ωB97M-V//r2SCAN+rVV10 with a CCSD(T) cluster correction gives the reaction N-SiH(NMe2)2* + N2H4 → N-SiH(NMe2)(NHNH2)* + HNMe2 (co-reactant's ligand exchange; following N-H* + SiH(NMe2)3 → N-SiH(NMe2)2* + HNMe2; the grafted Si is bonded to one NH of the surface) on β-Si₃N₄(0001) terminated with 6.0 NH₂ and 6.0 NH groups per nm² (in-plane supercell area 1.50 nm²) (remark: r2SCAN+rVV10 missed its lab check on barriers; a higher saddle may lie on the way) an E_a from the adsorbed state of 1.76 eV, a TS energy vs. separated reactants of 1.26 eV, an E_b,rev referenced to the adsorbed products of 1.49 eV and an overall activation energy, largest rise from any state to a later one, with desorption included of 1.76 eV. r2SCAN on r2SCAN+rVV10 geometries gives the reaction Si-O + HF → Si-F + H-O of one molecule with one Si-O bond in amorphous Al2SiO5 (at one 1.63 Å bond picked as typical, with the attacked Si bonded to 4 O, and the leaving O to 2 Si at an angle of 170° to the bond) (remark: barely checked against measurements; a learned potential made the glass; other bonds change too; probably about 0.2 eV too low, to judge by coupled cluster on molecules; the search is unsure in glasses with a metal; the highest of 2 saddles; includes the molecule's move from another atom, where it may react more easily) a barrier to reaction from the molecule's energetically most favourable state beside the bond of 1.32 eV. r2SCAN+rVV10 gives the etch step (*O)2SiCl2 + HCl(g) + H2O(g) → (*O)SiCl3 + *OH + H2O(g) (HCl breaking the Si-O back bond, with H2O as the proton's relay; once the site has reacted with 1 HCl) on amorphous SiO2 with 4.1 OH per nm² (at the Si that starts bonded to O at 1.60, O at 1.61, Cl at 2.02 and Cl at 2.04 Å, whose 1.61 Å bond breaks, 1.45 nm² cell) (remark: this method missed its lab check on barriers; one patch of a glass that a learned potential made; one site of one small amorphous model; the surface is metastable, as it has a lower form) an E_a (from the adsorbed state) of 0.96 eV, an E_TS (relative to separated reactants) of -0.31 eV, a reverse activation barrier with respect to the adsorbed final state of 0.39 eV and an overall activation energy (maximum energy rise from any state to any later state, desorption included) of 1.13 eV. rev-vdW-DF2//r2SCAN+rVV10 gives the etch step (*Si)SiCl3 + Cl(g) → *Si• + SiCl4(g) (Cl• breaking the last Si-Si back bond; once the site has reacted with 2 Cl2) on Si0.5Ge0.5(100)-(2×1), with one Cl on each dimer atom (1.22 nm² cell) (remark: r2SCAN+rVV10 missed its lab check on barriers; includes the strain of a crowded layer; one random arrangement of the alloy; semilocal DFT tends to lower or remove radicals' barriers) an E_a from the adsorbed state of 0.39 eV. r2SCAN+rVV10 gives the reaction Cl* + SiH3Cl → H* + SiH2Cl2 on Si(100)-2×1:Cl, with a single Cl on every dimer atom (in-plane cell area 1.18 nm²) (remark: this method missed its lab check on barriers) an activation barrier relative to the adsorbed state of 1.52 eV and an apparent activation energy relative to the separated reactants of 1.32 eV. rev-vdW-DF2//r2SCAN+rVV10 gives the reaction HfCp(NMe2)3 → Hf(C5H5)(NMe2)2* + NMe2* (with further changes of bonds; HfCp(NMe2)3 = (cyclopentadienyl)tris(dimethylamido)hafnium) on Cu2O(100) with 5.6 bridging OH per nm² (a model of copper's native oxide) (1.43 nm² cell) (remark: r2SCAN+rVV10 missed its lab check on barriers; a lower path may exist) an activation barrier relative to the adsorbed state of 0.75 eV and an apparent activation energy relative to the separated reactants of -0.21 eV. rev-vdW-DF2//r2SCAN+rVV10 predicts that the reaction OH* + imidazole → N2C3H3* + H2O on amorphous HfO₂ with 6.7 OH/nm² (in-plane cell area 1.19 nm²) (remark: r2SCAN+rVV10 missed its lab check on barriers; one patch of a glass that a learned potential made) has an activation barrier relative to the adsorbed state of 0.70 eV and an apparent activation energy relative to the separated reactants of -0.64 eV. r2SCAN+rVV10 predicts that the reaction SiH2* → SiH* + H* (decomposition of an adsorbed fragment; the group's H moves to a surface Ge atom that is bonded to its site) bridging neighbouring atoms of two dimers in one row (Ge and Ge) on otherwise clean Ge(001)-2×1 under −1.5% in-plane strain (in-plane supercell area 2.48 nm²) (remark: this method missed its lab check on barriers) has an activation energy of 1.15 eV and a ΔE‡_rev of 0.72 eV. optB88-vdW//r2SCAN+rVV10 predicts that the reaction Hf(NMe2)4 → Hf(NMe2)3* + NMe2* (Hf(NMe2)4 = tetrakis(dimethylamido)hafnium) at a full inhibitor layer of CF3COOH (bound by CF3COOH → C2O2F3* + ½ H2; 6.1 per nm²) on clean Cu(111) (in-plane cell area 1.48 nm²) (remark: not checked against measurements; a lower path may exist; from a constrained structure, not a true saddle; the adsorbed precursor is ionized, so this holds only at about one per cell; the inhibitors move aside, over an unknown barrier) has an activation barrier relative to the adsorbed state of 4.88 eV. rev-vdW-DF2//r2SCAN+rVV10 gives the etch step (*NH)2(*O)SiF + HF(g) + NH3(g) → (*NH)(*O)SiF2 + *NH2 + NH3(g) (HF breaking the Si-N back bond, with NH3 as the proton's relay) on amorphous Si₂N₂O surface with 1.7 NH₂/nm², 3.4 OH/nm² and 3.4 NH/nm² (Si site with initial bond lengths Si–F 1.59 Å, Si–O 1.64 Å, Si–N 1.69 and 1.71 Å, 1.71 Å bond cleaved, 1.18 nm² cell) (remark: r2SCAN+rVV10 missed its lab check on barriers; its edge-sharing tetrahedra may be unusually reactive; one patch of a glass that a learned potential made; one site of one small amorphous model; the surface is metastable, as it has a lower form) an E_a (from the adsorbed state) of 0.38 eV, an E_TS (relative to separated reactants) of -0.89 eV, a reverse activation barrier with respect to the adsorbed final state of 0.64 eV and an overall activation energy (maximum energy rise from any state to any later state, desorption included) of 0.38 eV. r2SCAN+rVV10 gives the ligand transfer O* + SF4 → O-SF3* + F*, which hands F to a top Al atom (originally bonded to 3 O) on adsorbate-free amorphous Al₂O₃ (1.11 nm² slab cell) (remark: not checked against measurements; no saddle was found; one patch of a glass that a learned potential made; the barrier from the intact adsorbed state is unknown) an activation barrier relative to the initial state of 0.00 eV. RPBE//r2SCAN+rVV10 predicts that the etch step *Co + *Br → CoBr(g) (the Co is an adatom, and takes Br from the terrace) on Co(0001) whose terrace holds 1.2 Br atoms per nm² (0.84 nm² slab cell) (remark: not checked against measurements) has an activation energy of 0.25 eV. optB88-vdW//r2SCAN+rVV10 gives the reaction MoOCl4 → MoOCl3* + Cl* at a full inhibitor layer of butylphosphonic acid (bound by BuPO3H2 → PC4H10O3* + ½ H2; 5.6 per nm²) on clean TiN(100) (in-plane cell area 1.78 nm²) (remark: not checked against measurements; a surface atom is drawn up, over an unknown barrier; from a constrained structure, not a true saddle; its electronic state is in doubt; the adsorbed precursor is ionized, so this holds only at about one per cell) an activation barrier relative to the adsorbed state of 6.21 eV. rev-vdW-DF2//r2SCAN+rVV10 predicts that the reaction BuSH → SH* + C4H9* (BuSH = butanethiol) on Ru(0001), with a full layer of H in fcc hollows (1.01 nm² cell) (remark: r2SCAN+rVV10 missed its lab check on barriers) has an activation barrier relative to the adsorbed state of 1.60 eV and an apparent activation energy relative to the separated reactants of 1.04 eV. HSE06-D3(BJ)//r2SCAN+rVV10 predicts that the reaction AsH3(g) → AsH2* + H* (dissociative adsorption) at the two atoms of one dimer (bare Si and bare Si) on adsorbate-free Si(001)-2×1 with one C atom on the nearest crystallographically similar top site not bonded to the site (in-plane supercell area 2.36 nm²) (remark: r2SCAN+rVV10 missed its lab check on barriers) has an E_a from the adsorbed state of 0.67 eV, a TS energy vs. separated reactants of -0.49 eV and a ΔE‡_rev of 2.11 eV. rev-vdW-DF2//r2SCAN+rVV10 gives the reaction NMe2* + H* → HNMe2 (ligand's removal by adsorbed hydrogen; following HNMe2 → NMe2* + H*) on clean Mo(110) (in-plane supercell area 1.12 nm²) (remark: not checked against measurements) an activation energy of 1.61 eV and an overall activation energy, largest rise from any state to a later one, with desorption included of 2.10 eV. r2SCAN+rVV10 predicts that the reaction ethanedithiol → C2H5S2* + H* (by S-H scission; ethanedithiol = 1,2-ethanedithiol) on clean W(110) (in-plane cell area 1.13 nm²) (remark: this method missed its lab check on barriers) has an activation barrier relative to the adsorbed state of 0.34 eV and an apparent activation energy relative to the separated reactants of -2.81 eV. rev-vdW-DF2//r2SCAN+rVV10 predicts that the reaction As (adatom) + Si (top layer) → As (top layer) + Si (adatom) (an adatom's exchange into the top layer) on clean Si₀.₇₅Ge₀.₂₅(001)-(2×1) surface, pseudomorphically strained to Si (−1.0% strain) (in-plane supercell area 2.36 nm²) (remark: not checked against measurements; a bare dimer is flat rather than buckled in some state; one random arrangement of the alloy) has an activation energy of 1.20 eV and a ΔE‡_rev of 1.17 eV. r2SCAN+rVV10 gives the reaction O-H* + Hf(NMe2)4 → O-Hf(NMe2)3* + HNMe2 (first ligand exchange) on hydroxylated monoclinic-phase ZrO₂ (001), bridging OH site density 7.5 per nm² (in-plane supercell area 1.07 nm²) (remark: this method missed its lab check on barriers; no saddle was found; the barrier from the intact adsorbed state is unknown) an activation barrier from the start of the path of 0.00 eV and an overall activation energy, largest rise from any state to a later one, with desorption included of 0.59 eV.